According to HSE06 ΔSCF on r2SCAN geometries, interstitial H next to interstitial H in zinc-blende InP in F-43m (charge 0, atom: P with 4 In at 2.55 to 2.58 Å, 3.0 Å from the defect) (remark: such values missed their lab check, which had only other elements; one k-point can split like atoms by about 0.3 eV) has a core-level P 2p binding-energy shift (relative to the perfect crystal) of -0.04 eV.
According to PBEsol ΔSCF on r2SCAN geometries, P on O's site in beta-Ga2O3 in C2/m (charge -1, on the O site with 3 Ga at 1.84 to 1.94 Å, atom: P with 5 Ga at 2.19 to 2.72 Å and 4 O at 2.82 Å, part of the defect) (remark: such values missed their lab check, which had only other elements) has a core-level P 2p binding-energy shift (relative to P on Ga's site at charge +2) of -7.25 eV.
According to HSE06 ΔSCF on r2SCAN geometries, the point defect H_{i} in GaP (charge +1, atom: P with 1 H at 1.42 Å and 3 Ga at 2.37 Å, 1.4 Å from the defect) (remark: such values missed their lab check, which had only other elements) has a core-level P 2p binding-energy shift (relative to the perfect crystal) of 1.08 eV.
At the HSE06 ΔSCF on r2SCAN geometries level, the point defect P_{Si} in zinc blende SiGe in F-43m, no. 216 (an ordered alloy, charge +1, atom: P with 4 Ge at 2.41 Å, part of the defect) (remark: such values missed their lab check, which had only other elements; metastable, as the same atoms form a lower defect; one k-point can split like atoms by about 0.3 eV) shows a core-level P 2p binding-energy shift (relative to P on Ge's site at charge +1) of -0.28 eV.